| crystal | case | method | remark | result |
|---|---|---|---|---|
| amorphous SiO2 with 4.1 OH per nm² | band of the C-H stretch of CH3 bonded to C (one mode per cell) at the reacting site before the step O-H* + O-Hf(NEtMe)3* → (O)2Hf(NEtMe)2* + HNEtMe (earlier: Hf(NEtMe)4 binds at O-H and loses NEtMe as HNEtMe), 1.5 nm² cell | r2SCAN+rVV10 | one small patch, and a learned potential made the glass | average interatomic distance in the bonds that stretch 1.094 Å; longitudinal Cartesian force constant between the bonded atoms 29.6 eV/Å² |
| clean Si(001)-(2×1) surface | band of the Si-H stretch of SiH bonded to three Si (one mode per cell) at the reacting site after the step GeH4(g) → GeH3* + H* (at the two atoms of one dimer (bare Si and bare Si)), 2.4 nm² cell | rev-vdW-DF2 | the product may have lower forms | average interatomic distance in the bonds that stretch 1.506 Å |
| NH2/NH-terminated β-Si3N4(0001) (6.0 NH2 nm⁻², 6.0 NH nm⁻²) | band of the antisymmetric C-H stretch of CH3 bonded to N (the higher in wavenumber of 2 such; 3 modes per cell) at the reacting site after the step N-H* + SiMe2(NMe2)2 → N-SiMe(NMe2)2* + CH4, 1.5 nm² cell | r2SCAN+rVV10 | the product may have lower forms | average interatomic distance in the bonds that stretch 1.092 Å; longitudinal Cartesian force constant between the bonded atoms 29.9 eV/Å² |